MgPt₅As [P4/mmm], r2SCAN-relaxed structure | LAK + Boltzmann transport with a constant mean free path (remark: not checked against measurements) | transverse ordinary magnetoresistance Δρ/ρ0 (three-axis mean, B × mean free path = 100 T·nm): 1.4 % | transverse ordinary magnetoresistance Δρ/ρ0 (three-axis mean, B × mean free path = 1000 T·nm): 31 % | orbital LMR at B × MFP = 100 T nm (mean of three axes): 0.48 % | orbital LMR at B × MFP = 1000 T nm (mean of three axes): 12 %
LaPt₂B [P6₂22], r2SCAN-relaxed structure | PBEsol + Boltzmann transport with a constant mean free path (remark: not checked against measurements) | transverse ordinary magnetoresistance Δρ/ρ0 (three-axis mean, B × mean free path = 100 T·nm): 1.4 % | transverse ordinary magnetoresistance Δρ/ρ0 (three-axis mean, B × mean free path = 1000 T·nm): 48 % | orbital LMR at B × MFP = 100 T nm (mean of three axes): 0.40 % | orbital LMR at B × MFP = 1000 T nm (mean of three axes): 8.7 %
ZrCu₄Ag [F4̄3m], r2SCAN-relaxed structure | r2SCAN + SOC + Boltzmann transport with a constant mean free path (remark: not checked against measurements) | transverse ordinary magnetoresistance Δρ/ρ0 (three-axis mean, B × mean free path = 100 T·nm): 0.80 % | transverse ordinary magnetoresistance Δρ/ρ0 (three-axis mean, B × mean free path = 1000 T·nm): 29 % | orbital LMR at B × MFP = 100 T nm (mean of three axes): 0.47 % | orbital LMR at B × MFP = 1000 T nm (mean of three axes): 10 %
NbSn2 [Fddd], r2SCAN structure, axes a < b < c | HSE06 + Boltzmann transport with a constant mean free path (remark: not checked against measurements) | transverse ordinary magnetoresistance Δρ/ρ0 (three-axis mean, B × mean free path = 100 T·nm): 4.5 % | transverse ordinary magnetoresistance Δρ/ρ0 (three-axis mean, B × mean free path = 1000 T·nm): 95 % | orbital LMR at B × MFP = 100 T nm (mean of three axes): 1.7 % | orbital LMR at B × MFP = 1000 T nm (mean of three axes): 25 %
zirconium dodecaboride [Fm3̄m], r2SCAN-relaxed structure | HSE06 + Boltzmann transport with a constant mean free path (remark: not checked against measurements) | transverse ordinary magnetoresistance Δρ/ρ0 (three-axis mean, B × mean free path = 100 T·nm): 0.26 % | transverse ordinary magnetoresistance Δρ/ρ0 (three-axis mean, B × mean free path = 1000 T·nm): 12 % | orbital LMR at B × MFP = 100 T nm (mean of three axes): 0.13 % | orbital LMR at B × MFP = 1000 T nm (mean of three axes): 5.5 %
dimolybdenum carbide [Pbcn], crystal structure from r2SCAN, cell edges a, c, b in order of increasing length | r2SCAN + SOC + Boltzmann transport with a constant mean free path (remark: not checked against measurements) | transverse ordinary magnetoresistance Δρ/ρ0 (three-axis mean, B × mean free path = 100 T·nm): 3.2 % | transverse ordinary magnetoresistance Δρ/ρ0 (three-axis mean, B × mean free path = 1000 T·nm): 64 % | orbital LMR at B × MFP = 100 T nm (mean of three axes): 1.4 % | orbital LMR at B × MFP = 1000 T nm (mean of three axes): 24 %
NbReSi [P6̄2m], r2SCAN-relaxed structure | r2SCAN + Boltzmann transport with a constant mean free path (remark: not checked against measurements) | transverse ordinary magnetoresistance Δρ/ρ0 (three-axis mean, B × mean free path = 100 T·nm): 2.0 % | transverse ordinary magnetoresistance Δρ/ρ0 (three-axis mean, B × mean free path = 1000 T·nm): 51 % | orbital LMR at B × MFP = 100 T nm (mean of three axes): 1.0 % | orbital LMR at B × MFP = 1000 T nm (mean of three axes): 20 %
Sr3Hg2 [P4/mbm], r2SCAN structure | PBEsol + Boltzmann transport with a constant mean free path (remark: not checked against measurements; a lower, magnetic state may exist) | transverse ordinary magnetoresistance Δρ/ρ0 (three-axis mean, B × mean free path = 100 T·nm): 2.9 % | transverse ordinary magnetoresistance Δρ/ρ0 (three-axis mean, B × mean free path = 1000 T·nm): 45 % | orbital LMR at B × MFP = 100 T nm (mean of three axes): 1.2 % | orbital LMR at B × MFP = 1000 T nm (mean of three axes): 17 %
Pt5P2 [C2/c], r2SCAN structure, axes b < c < a | LAK + Boltzmann transport with a constant mean free path (remark: not checked against measurements) | transverse ordinary magnetoresistance Δρ/ρ0 (three-axis mean, B × mean free path = 100 T·nm): 4.3 % | transverse ordinary magnetoresistance Δρ/ρ0 (three-axis mean, B × mean free path = 1000 T·nm): 92 % | orbital LMR at B × MFP = 100 T nm (mean of three axes): 1.8 % | orbital LMR at B × MFP = 1000 T nm (mean of three axes): 33 %
HfVSi [P4/nmm], r2SCAN-relaxed structure | r2SCAN + Boltzmann transport with a constant mean free path (remark: not checked against measurements) | transverse ordinary magnetoresistance Δρ/ρ0 (three-axis mean, B × mean free path = 100 T·nm): 1.1 % | transverse ordinary magnetoresistance Δρ/ρ0 (three-axis mean, B × mean free path = 1000 T·nm): 27 % | orbital LMR at B × MFP = 100 T nm (mean of three axes): 0.27 % | orbital LMR at B × MFP = 1000 T nm (mean of three axes): 6.2 %
PtHg₄ [Im3̄m], r2SCAN-relaxed structure | HSE06 + Boltzmann transport with a constant mean free path (remark: not checked against measurements) | transverse ordinary magnetoresistance Δρ/ρ0 (three-axis mean, B × mean free path = 100 T·nm): 2.5 % | transverse ordinary magnetoresistance Δρ/ρ0 (three-axis mean, B × mean free path = 1000 T·nm): 120 % | orbital LMR at B × MFP = 100 T nm (mean of three axes): 1.4 % | orbital LMR at B × MFP = 1000 T nm (mean of three axes): 25 %
yttrium nickel borocarbide [I4/mmm], r2SCAN-relaxed structure | HSE06 + Boltzmann transport with a constant mean free path (remark: not checked against measurements) | transverse ordinary magnetoresistance Δρ/ρ0 (three-axis mean, B × mean free path = 100 T·nm): 1.4 % | transverse ordinary magnetoresistance Δρ/ρ0 (three-axis mean, B × mean free path = 1000 T·nm): 32 % | orbital LMR at B × MFP = 100 T nm (mean of three axes): 0.56 % | orbital LMR at B × MFP = 1000 T nm (mean of three axes): 16 %
PdBe12 [I4/mmm], r2SCAN structure | HSE06 + Boltzmann transport with a constant mean free path (remark: not checked against measurements) | transverse ordinary magnetoresistance Δρ/ρ0 (three-axis mean, B × mean free path = 100 T·nm): 1.3 % | transverse ordinary magnetoresistance Δρ/ρ0 (three-axis mean, B × mean free path = 1000 T·nm): 44 % | orbital LMR at B × MFP = 100 T nm (mean of three axes): 0.31 % | orbital LMR at B × MFP = 1000 T nm (mean of three axes): 6.9 %
Pt₈In₂As [P4/mmm], r2SCAN-relaxed structure | r2SCAN + SOC + Boltzmann transport with a constant mean free path (remark: not checked against measurements) | transverse ordinary magnetoresistance Δρ/ρ0 (three-axis mean, B × mean free path = 100 T·nm): 1.3 % | transverse ordinary magnetoresistance Δρ/ρ0 (three-axis mean, B × mean free path = 1000 T·nm): 48 % | orbital LMR at B × MFP = 100 T nm (mean of three axes): 0.26 % | orbital LMR at B × MFP = 1000 T nm (mean of three axes): 6.1 %
blue gold (AuIn₂), r2SCAN-relaxed structure | r2SCAN + SOC + Boltzmann transport with a constant mean free path (remark: not checked against measurements) | transverse ordinary magnetoresistance Δρ/ρ0 (three-axis mean, B × mean free path = 100 T·nm): 0.98 % | transverse ordinary magnetoresistance Δρ/ρ0 (three-axis mean, B × mean free path = 1000 T·nm): 30 % | orbital LMR at B × MFP = 100 T nm (mean of three axes): 0.57 % | orbital LMR at B × MFP = 1000 T nm (mean of three axes): 17 %
PdBi [P63/mmc], r2SCAN structure | LAK + Boltzmann transport with a constant mean free path (remark: not checked against measurements) | transverse ordinary magnetoresistance Δρ/ρ0 (three-axis mean, B × mean free path = 100 T·nm): 0.85 % | transverse ordinary magnetoresistance Δρ/ρ0 (three-axis mean, B × mean free path = 1000 T·nm): 27 % | orbital LMR at B × MFP = 100 T nm (mean of three axes): 0.40 % | orbital LMR at B × MFP = 1000 T nm (mean of three axes): 12 %